compound; space group; system; method; result
Ti3Ir2NiAl3; P-62m; -; TM; electronic DOS in a window of about ±0.2 eV centered on the Fermi energy 0.336 states/eV per atom
ScZrNi2; P4/mmm; keeping the ScZrRu2 lattice; HSE06 hybrid DFT; "electronic DOS in a window of about ±0.2 eV centered on the Fermi energy 0.668 states/eV per atom; Fermi-surface average of vF 4.934 10⁵ m/s"
TiAu2Zn; P4/mmm; keeping the ScAu2Zn lattice; r2SCAN meta-GGA; "electronic DOS in a window of about ±0.2 eV centered on the Fermi energy 0.572 states/eV per atom; Fermi-surface average of vF 5.211 10⁵ m/s; spin polarization near EF 24.16 %; highest spin moment of any atom 0.918 Bohr magnetons; direction-averaged ωp 5.335 eV; ab-plane unscreened plasma frequency 5.358 eV"
Mg2ScSn; P4/mmm; (001) plane strained biaxially by -1.2%; GGA-PBEsol; "electronic DOS in a window of about ±0.2 eV centered on the Fermi energy 0.367 states/eV per atom; Fermi-surface average of vF 6.485 10⁵ m/s; strain energy 2.876 meV per atom; mean in-plane normal stress in the tension-positive convention -1.870 GPa"
PdAgO2; P63/mmc; -; HSE06 hybrid DFT; electronic DOS in a window of about ±0.2 eV centered on the Fermi energy 0.583 states/eV per atom
TiNiZnIn; F-43m; -; optB88-vdW; "electronic DOS in a window of about ±0.2 eV centered on the Fermi energy 0.550 states/eV per atom; Fermi-surface average of vF 3.703 10⁵ m/s"
PdCu4Sb; F-43m; shear strain of +1.12% between the [001] and [110] directions; DFT-LDA; "electronic DOS in a window of about ±0.2 eV centered on the Fermi energy 0.376 states/eV per atom; strain energy 0.278 meV per atom; shear stress τ 0.608 GPa"
WCrB2; Amm2; -; AM05; "electronic DOS in a window of about ±0.2 eV centered on the Fermi energy 0.579 states/eV per atom; Fermi-surface average of vF 4.128 10⁵ m/s"
Hf2CN; I41/amd; -; DFT-LDA; electronic DOS in a window of about ±0.2 eV centered on the Fermi energy 0.212 states/eV per atom
Ti3In2Al; P4/mmm; -; HSE06 hybrid DFT; electronic DOS in a window of about ±0.2 eV centered on the Fermi energy 0.539 states/eV per atom
η-Ti3N2; -; pressure: 15 GPa; r2SCAN meta-GGA; electronic DOS in a window of about ±0.2 eV centered on the Fermi energy 0.380 states/eV per atom
In5N4P; R3m; -2.25% uniaxial strain along [0001]; r2SCAN-L; electronic DOS in a window of about ±0.2 eV centered on the Fermi energy 0.070 states/eV per atom
RuO2; P42/mnm; -2.25% biaxial strain in the (001) plane, other dimensions held; HSE06 hybrid DFT; "electronic DOS in a window of about ±0.2 eV centered on the Fermi energy 0.174 states/eV per atom; strain energy 21.85 meV per atom; mean in-plane normal stress in the tension-positive convention -16.05 GPa"
indium monophosphide (InP); I4/m; -; TM; electronic DOS in a window of about ±0.2 eV centered on the Fermi energy 0.412 states/eV per atom
WMo3N4; Pmm2; -; GGA-PBEsol; "electronic DOS in a window of about ±0.2 eV centered on the Fermi energy 0.532 states/eV per atom; isotropic shear modulus μ (Hill approximation) 177.3 GPa; Young's modulus E in the Hill approximation 460.4 GPa; Poisson's ratio (Voigt–Reuss–Hill average) 0.299; speed of sound (longitudinal, polycrystalline) 7.488 km/s; shear sound speed (polycrystalline) 4.012 km/s"
SrCo2Ge2; I4/mmm; -; HSE06 hybrid DFT; electronic DOS in a window of about ±0.2 eV centered on the Fermi energy 0.207 states/eV per atom
MgLaCu; P4/nmm; -; optB88-vdW; electronic DOS in a window of about ±0.2 eV centered on the Fermi energy 0.799 states/eV per atom
Ti2GaP; Cmcm; on the lattice of Zr2GaP; r2SCAN+SOC; electronic DOS in a window of about ±0.2 eV centered on the Fermi energy 0.708 states/eV per atom
In2AsN; P4/mmm; pressure: 2 GPa; r2SCAN meta-GGA; "electronic DOS in a window of about ±0.2 eV centered on the Fermi energy 0.411 states/eV per atom; Fermi-surface average of vF 5.152 10⁵ m/s"
NbCo4Al; F-43m; -0.75% uniaxial strain along [001]; GGA-PBEsol; "electronic DOS in a window of about ±0.2 eV centered on the Fermi energy 1.229 states/eV per atom; strain energy 0.455 meV per atom; uniaxial tensile stress (negative in compression) -1.665 GPa"
Zr3CN2; Immm; -; SCAN; electronic DOS in a window of about ±0.2 eV centered on the Fermi energy 0.275 states/eV per atom
Pd3Sn; I4/mmm; -; optB88-vdW; "electronic DOS in a window of about ±0.2 eV centered on the Fermi energy 0.378 states/eV per atom; Fermi-surface average of vF 7.429 10⁵ m/s"
Nb5Ag; P4/mmm; keeping the Nb5Cu lattice; GGA-PBEsol; electronic DOS in a window of about ±0.2 eV centered on the Fermi energy 0.929 states/eV per atom
TiNbC2; R3m; keeping the TiCrC2 lattice; GGA-PBEsol; "electronic DOS in a window of about ±0.2 eV centered on the Fermi energy 0.369 states/eV per atom; Fermi-surface average of vF 3.834 10⁵ m/s"
ZrMo3CN3; P3m1; keeping the TiMo3CN3 lattice; HSE06 hybrid DFT; electronic DOS in a window of about ±0.2 eV centered on the Fermi energy 0.292 states/eV per atom
CdPtNiPb; F-43m; -; GGA-PBEsol; "electronic DOS in a window of about ±0.2 eV centered on the Fermi energy 0.522 states/eV per atom; Fermi-surface average of vF 5.696 10⁵ m/s; isotropic shear modulus μ (Hill approximation) 12.71 GPa; Young's modulus E in the Hill approximation 36.90 GPa; C11 131.4 GPa; C12 126.1 GPa"
ordered Ba1.5Ca0.5Mg; P4/mmm; -; AM05; electronic DOS in a window of about ±0.2 eV centered on the Fermi energy 1.112 states/eV per atom
MgYLa2O; P4/mmm; -; r2SCAN meta-GGA; "electronic DOS in a window of about ±0.2 eV centered on the Fermi energy 0.837 states/eV per atom; direction-averaged ωp 3.873 eV; ab-plane unscreened plasma frequency 3.866 eV; Drude plasma energy ħω_p along the c axis 3.888 eV; direction-averaged ρλ 14.07 10⁻¹⁶ Ω m²; ρλ figure of merit for basal-plane transport 13.78 10⁻¹⁶ Ω m²"
Sc2AgIn; Fm-3m; -; HISS; "electronic DOS in a window of about ±0.2 eV centered on the Fermi energy 0.454 states/eV per atom; Fermi-surface average of vF 4.395 10⁵ m/s"
Cd3Cu; Pmm2; -; HSE06 hybrid DFT; "electronic DOS in a window of about ±0.2 eV centered on the Fermi energy 0.207 states/eV per atom; Fermi-surface average of vF 14.21 10⁵ m/s; isotropic shear modulus μ (Hill approximation) 29.55 GPa; Young's modulus E in the Hill approximation 77.23 GPa; Poisson's ratio (Voigt–Reuss–Hill average) 0.307; speed of sound (longitudinal, polycrystalline) 3.479 km/s"
RuPt; P4/mmm; -; r2SCAN meta-GGA; "electronic DOS in a window of about ±0.2 eV centered on the Fermi energy 1.358 states/eV per atom; Fermi-surface average of vF 4.935 10⁵ m/s"
AuZn2Ga; R3m; -; HSE06 hybrid DFT; electronic DOS in a window of about ±0.2 eV centered on the Fermi energy 0.263 states/eV per atom